First-principles data

PBE0-D3(BJ)//ωB97X-D3(BJ) predicts that the reactant adduct of the vapor-phase abstraction step RuOF4 + H → RuOF3 + HF (spin-1/2 state) (remark: not checked against measurements) has a H − H(separated reactants) at 298 K of 0.4 kJ mol⁻¹.
B2GP-PLYP-D3(BJ)//ωB97X-D3(BJ) predicts that the gas-phase dissociative ionization e⁻ + ZrF(OH)3 → ZrF(OH)2 + OH⁺ + 2 e⁻ (remark: not checked against measurements) has a thermochemical onset at 0 K of 18.38 eV.
r2SCAN gives O-site F in amorphous In-Zn mixed oxide ([In]:[Zn] = 1:1) (fourfold O site in the pristine host, with Zn at 1.93 Å and In at 2.11, 2.13 and 2.62 Å) (remark: a learned potential made the glass; not checked against measurements; one site in one model) an energy of reaction of ½F2 with the oxygen vacancy of charge 0 to give a filled site of charge +1 (Fermi level at the bottom of the conduction band, negative if energetically favourable) of -4.67 eV and an energy of reaction of ½F2 with the oxygen vacancy of charge +2 to give a filled site of charge +1 (Fermi level at the bottom of the conduction band, negative if energetically favourable) of -4.35 eV.
r2SCAN+rVV10 gives GaMe3 adsorbed on a free monolayer of MoS2, with one top S in 16 missing (coverage 0.72 per nm², intact) a Bader charge on the adsorbate (net, positive for electron loss) of -0.02 e and a vacuum level shift upon adsorption of 0.10 eV.
RPBE//rev-vdW-DF2 gives Al(CH3CH(CH2)CH3)Cl bound to the mixed Al–Co termination of CoAl(110) (remark: the same calculation in rev-vdW-DF2 missed its lab check) an energy of formation from Al(s), CH4(g), HCl(g) and H2(g) of 1.14 eV.
rev-vdW-DF2 predicts that the reaction W((CH3)3CN)2(N(CH3)2)2* → W((CH3)3CN)(N(CH3)2)2* + (CH3)3CN* on Si-terminated tetragonal WSi2(112) has a d(W–N) at the transition state for the bond being cleaved of 2.77 angstrom, a rigid-slab imaginary frequency at the first-order saddle point, given as a positive number of 85 cm-1, a net adsorbate charge at the transition state from Bader analysis of -1.48 e and a zero-point energy correction to the forward activation energy of -0.05 eV.
DD-PBE0 gives O interstitial in amorphous Ga-Zn-O (Ga:Zn = 5:1) (peroxo species when q = 0, r(O–Ga) = 2.06, 2.07 Å and, for the partner atom, r(O′–Ga) = 1.93, 2.06 Å) (remark: a learned potential made the glass; not checked against measurements, and a related check on crystals missed; one site in one model) a (0/2-) defect level below the bottom of the conduction band of 2.21 eV and a (0/2-) defect level above the top of the valence band of 2.45 eV.
transition-state theory on PBE0-D3(BJ) on r2SCAN+rVV10 geometries gives one He atom in OSG (SiCOH) with two methyl groups per three Si atoms (modeled as Si27C18O45H54) (remark: not checked against measurements; the glass is a bond-switching model; uncertain by an order of magnitude or more; a real film may be far more permeable; in some cells the gas only turns or shifts at the saddle, or a lower path may be missing, or what the saddle joins is unconfirmed, or the barrier is only a lower bound for its path) a base-10 logarithm of the dilute-gas permeability P in mol/(m s Pa) at 25 °C, median across 5 cells of -13.9, a base-10 logarithm of the dilute-gas permeability P in mol/(m s Pa) at 200 °C, median across 5 cells of -13.4 and a base-10 logarithm of the dilute-gas permeability P in mol/(m s Pa) at 400 °C, median across 5 cells of -13.1.
r2SCAN gives a Ga atom (bonded to 6 O; to 5 O without the defect; 3.96 Å from the defect) at interstitial H (charge -1; as H on metal; nearest metals Zn at 1.7 Å, Zn at 1.7 Å, Ga at 2.5 Å, Zn at 3.0 Å and Ga at 3.2 Å) in amorphous 1:1:2 indium-gallium-zinc oxide (remark: not checked against measurements; a learned potential made the glass; usually not the lowest form at this charge; without the cell's charged background, about 0.2 eV higher per unit of positive charge; with the core hole its sign may differ) an initial-state Ga 1s core-level binding energy shift relative to the Ga average in the defect-free film of -0.13 eV and a Ga 1s binding energy shift in the initial-state approximation, relative to the same atom without the defect of -0.37 eV.
r2SCAN + Landauer transport predicts that the hcp Re(0001) / fcc Rh(111) junction (listed from the bottom up, strained by up to 1.3%, close-packed rows parallel) (remark: this method missed its lab check; an idealized interface; it has moments that may be an artifact) has an area-specific resistance of 1.31 fΩ m², an average electron reflection coefficient, incident from the bottom Re of 65.9 %, a mean electron reflectivity seen from the upper Rh of 75.2 % and a conductance per area from the Landauer formula of 0.5397 ×10¹⁵ S/m².
r2SCAN gives P-for-Ni substitution at the Σ9 (221)[1-10] STGB of CsCl-type NiAl (one Ni atom replaced by solute per 0.74 nm² of GB, 2.8 Å from the boundary plane) (remark: not checked against measurements) a bulk-to-segregation-site energy difference for the solute, substitutional in bulk NiAl as reference (negative = exothermic segregation) of -1.17 eV.
a collision-limit estimate on CCSD(T)//PBE0-D3(BJ) predicts that the gas-phase reaction AuMe(py) → AuMe + pyridine (py: pyridine) (remark: not checked against measurements) has an upper limit of log10 k∞ (k∞ in s⁻¹) at 200 °C of 2.9, an upper limit of log10 k∞ (k∞ in s⁻¹) at 300 °C of 5.5 and an upper limit of log10 k∞ (k∞ in s⁻¹) at 400 °C of 7.2.
a mean-field microkinetic model on optB88-vdW//rev-vdW-DF2 (worse than guessing on published processes) gives thermal ALD of CuAl2 on Al-terminated θ-CuAl2(001) from [Cu(iPr-amd)]2, then Al(CH3)3 (doses: 10 Pa for 2 s then 100 Pa for 10 s, with 5 s purges, iPr-amd: N,N'-diisopropylacetamidinate) (remark: this model missed its lab check; the precursor already loosens a ligand as it lands; the model has no sink for the precursor's carbon, so any that stays limits growth; saturation is unsure, as dense layers rebuild the surface; no growth of CuAl2, with solid AlN favoured; that may be false, as this functional puts deposition too far uphill) a net Al deposition per ALD cycle at 100 °C of 0.00 atoms/nm² and a net Cu deposition per ALD cycle at 100 °C of 0.00 atoms/nm².
r2SCAN+rVV10 predicts that PH3 adsorbed on hydroxylated rutile SnO2(110), with 4.7 terminal OH and 4.7 bridging OH per nm² (coverage 0.78 per nm², intact) has a substrate deformation energy E_def,sub of 0.05 eV, an adsorbate distortion energy of 0.01 eV, an adsorbate-slab interaction energy, excluding deformation energies of -0.36 eV, a nonlocal correlation contribution to the adsorption energy (dispersion) of -0.14 eV, a change in zero-point energy upon adsorption of 0.05 eV and a highest harmonic ν̃ of the adsorbate of 2438 cm-1.
scalar-relativistic CCSD(T) predicts that an isolated system of one neutral hydrogen atom and one neutral selenium atom (lowest electronic state found, relative to the separated-atom limit) (remark: not checked against measurements) has an interaction energy ΔE_int at 0.6 Å of 47.24 eV, an interaction energy ΔE_int at 0.7 Å of 26.97 eV, an interaction energy ΔE_int at 0.8 Å of 14.49 eV, an interaction energy ΔE_int at 0.9 Å of 6.832 eV, an interaction energy ΔE_int at 1 Å of 2.183 eV and an interaction energy ΔE_int at 1.1 Å of -0.576 eV.
ωB97X-D3(BJ) gives gaseous ZnCl2(PMe3) (name: dichloro(trimethylphosphine)zinc) a shortest distance from the central zinc atom to a ligand chlorine atom of 2.156 angstrom, a maximum Zn–Cl distance (central atom to ligand) of 2.173 angstrom, a r(Zn-P) of 2.382 angstrom, a Cl–Zn–Cl valence angle of 140 °, a min ∠Cl-Zn-P of 104 ° and a largest angle subtended at Zn by Cl and P of 116 °.
LAK + Landauer transport gives the Cl-containing symmetric tilt CSL boundary Σ13 (510)[001] in fcc-Cu (sitting substitutionally on Cu positions, solute excess counted as 1.02 solute atoms per nm²) (remark: the same calculation in r2SCAN missed its lab check on pure metals' clean boundaries; may not be converged) a RA_doped − RA_clean of 0.139 fΩ m², an area-specific resistance of 0.254 fΩ m², an average probability of electron reflection of 22.3 % and a conductance per area from the Landauer formula of 0.8751 ×10¹⁵ S/m².
binary-encounter-Bethe (BEB) theory on Hartree-Fock orbitals with an ωB97M-V threshold gives gaseous InCl3(PMe3) (name: trichloro(trimethylphosphine)indium) (remark: not checked against measurements) a k_ion (Maxwellian electrons, k_BT = 2 eV) of 4.4e-16 m³/s, a k_ion (Maxwellian electrons, k_BT = 3 eV) of 4.1e-15 m³/s, a k_ion (Maxwellian electrons, k_BT = 5 eV) of 2.9e-14 m³/s and a k_ion (Maxwellian electrons, k_BT = 10 eV) of 1.6e-13 m³/s.
rev-vdW-DF2 gives Cu_Ru in Ru(0001) (site depth 2.1 Å) (remark: this method missed its lab check on pure metals) a substitution energy of Cu for Ru relative to bulk Cu and bulk Ru of 0.94 eV and an E_seg (vs. equivalent site 4.2 Å deep, negative when this site is preferred) of 0.11 eV.
PBE0-D3(BJ)//ωB97X-D3(BJ) predicts that the gas-phase dissociative electron attachment e⁻ + Al(C5Me5)Me2 → Al(C5Me5)Me⁻ (rearranged) + CH3 (remark: not checked against measurements) has a thermochemical onset at 0 K of 2.41 eV.
RPBE on r2SCAN+rVV10 geometries gives a shorted capacitor of polar (Pca21) Hf0.5Zr0.5O2 (001) between Ti-ended TiN(111) electrodes (8 cation planes thick, ordered alloy, rock-salt TiN strained to fit the film, abrupt single-domain model, polarization counted from cubic fluorite, with 1/2 O added for each outermost cation at its top interface, polarized away from the top interface) (remark: not checked against measurements; the film became distorted at an interface) a through-thickness electric field in the film (positive along P, negative against it) of -0.8 MV/cm.
rev-vdW-DF2 gives AlHMe2 adsorbed on bare Mo(110) (coverage 0.89 per nm², reacted: split into AlCH3 (on Mo), H (on Mo) and CH3 (on Mo), 1 Al-H and 1 Al-C bonds opened) (remark: the same calculation in r2SCAN+rVV10 missed its lab check; counts from the monomer, though the vapour can be largely dimers; other products may be lower) a reactive chemisorption energy, gas-phase reference (negative = exothermic) of -3.37 eV.
r2SCAN+rVV10 gives the reaction Si-H + H2O → Si-OH + H2 of one molecule with one Si-H bond in Si-rich a-SiN:H with 13 at.% H (Si52N56H16 model) (at one 1.48 Å bond picked as typical, with the attacked Si bonded to 1 H, 2 N and 1 Si, and the leaving H to 1 Si) (remark: this method missed its lab check on reaction energies; the glass is a bond-switching model) a net reaction energy (zero at infinitely separated molecule and glass, byproduct evolved as free gas, exothermic negative) of -1.02 eV.
PBEsol on rescaled r2SCAN geometries predicts that fluorine at an interstitial site in Mo3Si (Pm-3n) (lowest-energy site, F referenced to HF with H2 as by-product) (remark: not checked against measurements) has a heat of solution without zero-point correction of 4.94 eV and a dissolution energy with r2SCAN zero-point correction of 4.90 eV.
r2SCAN-D4//ωB97X-D3(BJ) predicts that the process SiCl2(OH2)(g) + e⁻ → SiCl(OH2)(g) + Cl⁺(g) + 2e⁻ (remark: not checked against measurements) has a thermochemical onset at 0 K of 17.45 eV.
rev-vdW-DF2 gives the reaction COH* → OH* + C* on Co/Si-terminated CoSi2(110) (remark: not checked against measurements) a ΔE of reaction with adsorbates at infinite separation of -0.84 eV.
r2SCAN predicts that regular bond between two silicon atoms near the Si(001)/Si4O5N2 interface (0.1 Å into the amorphous Si4O5N2 from interface 2, total charge 0, reaction: Si-Si + HF → Si-F + H-Si) (remark: one path at one site in one model; not checked against measurements) has a relative energy of the transition state (zero: separated neutral site and HF gas molecule) of 1.54 eV and an E_FS − E(site⁰) − E(HF, gas) of 0.50 eV.
r2SCAN+rVV10 predicts that Pd-for-Se substitution in suspended single-layer penta-PdSe2 has a preferred charge state when the Fermi level lies at the middle of the band gap of 0.00 e.
r2SCAN gives a freestanding (111) thin film (t = 1.1 nm) of Rh (Fm-3m) (thickness: 5 atomic layers, adsorbate: H (ordered, top side only), coverage: 8 atoms/nm²) (remark: magnetic here, unlike the bulk, perhaps spuriously; functionals differ widely on its moments) a max. site magnetic moment of 0.31 μB, a lowest signed atom-resolved magnetic moment (positive along the largest moment) of -0.06 μB and a signed sum of atomic magnetic moments in the 11-atom cell of 1.01 μB.
ωB97M-V//ωB97X-D3(BJ) gives gaseous ZrCl2(OEt)⁻ (anion of: dichloro(ethoxo)zirconium) a 2S+1 (ground state) of 1.
ωB97M-V//PBE0-D3(BJ) gives the gas-phase reaction IrF4 → IrF3 + F (remark: not checked against measurements) a 298 K enthalpy of reaction of 372.7 kJ mol⁻¹.
RPBE//rev-vdW-DF2 gives CH3NCH2 adsorbed on Ru/Si-terminated CsCl-type RuSi(110) (remark: the same calculation in rev-vdW-DF2 missed its lab check) an adsorbate binding energy (negative = attractive) of -0.24 eV and a formation energy taking CH4(g), NH3(g) and H2(g) as reference states of 3.08 eV.